{"formula": "HfZrO", "sg": "Cmmm", "xc": "PBEsol", "volume [Å³/atom]": 15.4}
{"formula": "CoPd3", "sg": "I4/mmm", "xc": "MACE-MPA-0 (machine-learned potential)", "volume [Å³/atom]": 14.5}